Calculated properties

SrZn2N2 (P-3m1, #164); r²SCAN; volume 13.4 Å³ per atom